First-principles data

Calculations on the electron-induced heterolytic cleavage SiF2ClBr → SiF2Br⁺ + Cl⁻ in the gas phase with PBE0-D3(BJ)//ωB97X-D3(BJ) (remark: not checked against measurements) yield a thermodynamic threshold energy at 0 K of 9.72 eV.
Calculations on the gas-phase dissociative ionization e⁻ + GaH2(OiPr) → GaH(OiPr) + H⁺ + 2 e⁻ with PBE0-D3(BJ)//ωB97X-D3(BJ) (remark: not checked against measurements) yield a thermodynamic threshold energy at 0 K of 16.85 eV.
Calculations on the gas-phase dissociative ionization e⁻ + WCp2 → WCp + Cp⁺ + 2 e⁻ with B2GP-PLYP-D3(BJ)//ωB97X-D3(BJ) (remark: not checked against measurements; a ground state's spin is unsure; a structure keeps a stray imaginary mode) yield a thermodynamic threshold energy at 0 K of 14.29 eV.
Calculations on the gas-phase ion-pair formation e⁻ + n-C4F9 → C2F5⁻ + C2F4⁺ + e⁻ (parent molecule: nonafluorobutyl radical) with r2SCAN-D4//ωB97X-D3(BJ) (remark: not checked against measurements) yield a thermodynamic threshold energy at 0 K of 9.50 eV.
With r2SCAN-D4//ωB97X-D3(BJ), we obtain for F⁻ production by DEA to gas-phase SF2 with SF as the neutral fragment (remark: not checked against measurements) a thermodynamic threshold energy at 0 K of 0.52 eV.
With CCSD(T)//ωB97X-D3(BJ), we obtain for the gas-phase ion-pair formation e⁻ + AlCl2(NMe3) → AlCl(NMe3)⁺ + Cl⁻ + e⁻ (remark: not checked against measurements) a thermodynamic threshold energy at 0 K of 7.14 eV.
With r2SCAN-D4//ωB97X-D3(BJ), we obtain for the gas-phase dissociative electron attachment e⁻ + SnMe3(OMe) → SnMe3⁻ + OCH3 (remark: not checked against measurements) a thermodynamic threshold energy at 0 K of 1.75 eV.
With PBE0-D3(BJ)//ωB97X-D3(BJ), we obtain for dissociative electron ionisation of an isolated MoF2Cl molecule into MoFCl⁺, atomic fluorine and 2 outgoing electrons (remark: not checked against measurements) a thermodynamic threshold energy at 0 K of 13.97 eV.